DFT results

We ran r2SCAN on KNa2AgO2 (Pnnm, No. 58) and found that its me*[010] is 0.86 m₀, its electron effective mass along c is 1.1 m₀ and its electron m* (∥ a) is 1.2 m₀.
We ran r2SCAN+rVV10 on Cs2HfBrCl5 (I4mm) and found that its in-plane electron effective mass m*ab is 2.7 m₀ and its electron effective mass along c is 1.4 m₀.
When LiNpBe2H8 (P-3m1, No. 164) is calculated with r2SCAN, the in-plane electron effective mass m*ab is 0.61 m₀ and the electron effective mass along c is 3.1 m₀.
When La(NO3)3 (P21/c, No. 14) is calculated with r2SCAN+rVV10, the me* at 2° from c is 3.6 m₀, the me*[010] is 4.0 m₀ and the effective electron mass at 2° to the a* axis is 7.2 m₀.
We ran r2SCAN+rVV10 on C18H22NiO14 (P-1, No. 2) and found that its electron m* (∥ a) is 2.1 m₀ and its effective electron mass along a direction 6° from [010] is 8.4 m₀.
We ran r2SCAN+rVV10 on C16H14 (C2/c) and found that its electron effective mass in a direction tilted 3 degrees from the perpendicular to the ab plane is 0.79 m₀, its me*[010] is 1.3 m₀ and its me* at 3° from a is 1.4 m₀.
We ran r2SCAN on arsenopyrite-type iridium pernitride and found that its electron effective mass in a direction tilted 11 degrees from the perpendicular to the ab plane is 0.85 m₀, its me* at 11° from a is 1.6 m₀ and its me*[010] is 9.6 m₀.
We ran r2SCAN on Sr10Cu5W4MoO30 (I4/m, No. 87) and found that its in-plane electron effective mass m*ab is 1.0 m₀.
We ran r2SCAN+U on Ba3UZr2O9 (P-3m1) and found that its in-plane electron effective mass m*ab is 0.69 m₀ and its electron effective mass along c is 0.96 m₀.
When C11H11BrN2O2S (P-1, No. 2) is calculated with r2SCAN+rVV10, the effective mass mn* for electrons 19° away from [1−11] is 3.0 m₀, the effective mass mn* for electrons 20° away from [10−1] is 7.8 m₀ and the effective mass mn* for electrons 17° away from [111] is 20 m₀.
We ran r2SCAN on TaNb(PO4)3 (R3c, No. 161) and found that its in-plane electron effective mass m*ab is 4.2 m₀ and its electron effective mass along c is 3.7 m₀.
We ran r2SCAN on Na2ZrS3 (C2/m, No. 12) and found that its effective mass mn* for electrons 12° away from [101] is 0.64 m₀, its me*[010] is 0.75 m₀ and its effective mass mn* for electrons 10° away from [10−1] is 1.4 m₀.
When ZnN2H4Te (P21, No. 4) is calculated with r2SCAN+rVV10, the effective electron mass at 4° to the a* axis is 0.29 m₀, the me*[010] is 0.42 m₀ and the me* at 4° from c is 2.1 m₀.
We ran r2SCAN+U on CsUBr6 (cesium hexabromouranate(V)) (R-3m, No. 166) and found that its in-plane electron effective mass m*ab is 3.5 m₀ and its electron effective mass along c is 39 m₀.
We ran r2SCAN on Ba2(O2)F2 (P21/c, No. 14) and found that its effective mass mn* for electrons 2° away from [101] is 0.85 m₀, its me*[010] is 1.0 m₀ and its effective mass mn* for electrons 4° away from [10−1] is 2.1 m₀.
We ran r2SCAN on RuTa2O7F (Cmmm, No. 65) and found that its electron m* (∥ a) is 3.3 m₀ and its me*[010] is 5.9 m₀.
We ran r2SCAN on Na3BiCd2O6 (C2/m, No. 12) and found that its electron effective mass in a direction tilted 9 degrees from the perpendicular to the ab plane is 0.37 m₀ and its electron mass transverse to that direction is 0.34 m₀.
When Pb5As3O9Cl (P63/m) is calculated with r2SCAN, the in-plane electron effective mass m*ab is 0.68 m₀ and the electron effective mass along c is 0.55 m₀.
We ran r2SCAN on TlBeInF4 (P21/m, No. 11) and found that its me*[010] is 0.63 m₀, its me* at 4° from c is 0.68 m₀ and its effective electron mass at 4° to the a* axis is 5.2 m₀.
We ran r2SCAN+U on Na2CoO3 (C2/m) and found that its me*[010] is 1.7 m₀, its effective mass mn* for electrons 8° away from [101] is 2.2 m₀ and its effective mass mn* for electrons 3° away from [10−1] is 6.8 m₀.
We ran r2SCAN on PbMgSi2O6 (C2/c, No. 15) and found that its me* at 8° from c is 0.58 m₀, its me*[010] is 0.80 m₀ and its effective electron mass at 8° to the a* axis is 2.3 m₀.
When CuHgMnSnSe4 (I-4, No. 82) is calculated with r2SCAN+rVV10, the in-plane electron effective mass m*ab is 0.61 m₀ and the electron effective mass along c is 3.0 m₀.
We ran r2SCAN+U+rVV10 on FeCl3 (P312) and found that its in-plane electron effective mass m*ab is 7.8 m₀.
We ran r2SCAN+U on GeV2O4F2 (Pnma) and found that its electron effective mass along c is 8.9 m₀, its electron m* (∥ a) is 23 m₀ and its me*[010] is 25 m₀.
When BaGa2O(BO3)2 (R32, No. 155) is calculated with r2SCAN, the in-plane electron effective mass m*ab is 0.57 m₀ and the electron effective mass along c is 0.58 m₀.
We ran r2SCAN+rVV10 on C12H18MoN6O3 (R-3, No. 148) and found that its in-plane electron effective mass m*ab is 17 m₀ and its electron effective mass along c is 10 m₀.
When Cs2BaUSe4 (P2/m, No. 10) is calculated with r2SCAN+rVV10, the me* at 5° from a is 1.9 m₀, the me*[010] is 2.0 m₀ and the electron effective mass in a direction tilted 5 degrees from the perpendicular to the ab plane is 34 m₀.
When LiAc2BiO6 (P21/c, No. 14) is calculated with r2SCAN, the me*[010] is 0.67 m₀, the me* at 16° from c is 0.87 m₀ and the effective electron mass at 16° to the a* axis is 0.96 m₀.
When La2CuFeO6 (C2/m) is calculated with r2SCAN+U, the me*[010] is 0.91 m₀, the electron effective mass along c is 1.1 m₀ and the me* (⊥ bc) is 2.4 m₀.
We ran r2SCAN on Ba3Sn2O7 (I4/mmm) and found that its in-plane electron effective mass m*ab is 0.33 m₀ and its electron effective mass along c is 0.61 m₀.
We ran r2SCAN on Li2AgInCl6 (R3) and found that its in-plane electron effective mass m*ab is 0.57 m₀ and its electron effective mass along c is 0.56 m₀.
When Ba4Sr2Y3Sb3O18 (P1, No. 1) is calculated with r2SCAN, the effective mass mn* for electrons 30° away from [1−10] is 0.44 m₀ and the electron mass transverse to that direction is 0.47 m₀.